Computed values

Formula & Case & Functional & Remark & log10 γ (reaction probability per gas-phase collision with the surface, no blocking by the layer, 300 °C) \\
\hline
*CH$_{3}$CH(CH$_{3}$)OH → *CH$_{3}$C(CH$_{3}$)OH + *H on Mo(110) predosed with fluorine to 10.7 atoms nm⁻² & surface cell area 1.12 nm² & harmonic transition-state theory on r²SCAN+rVV10//rev-vdW-DF2 & the same calculation in rev-vdW-DF2 missed its lab check on clean surfaces' barriers; the layer has a lower arrangement that the search missed; the barrier may be too high, as the path starts above the reactants' lowest state; the barrier may be too low, as DFT didn't follow the whole path; any barrier to entering the layer is left out; may be too fast, as any rise to the separated fragments isn't counted & -4.1 \\
the reaction N2H4* → NH2NH* + H* on Ru(0001) precovered with 1.3 hfac per nm² & 1.59 nm² cell, hfac: hexafluoroacetylacetonate & harmonic transition-state theory on RPBE//rev-vdW-DF2 & any barrier to entering the layer is left out & -1.5 \\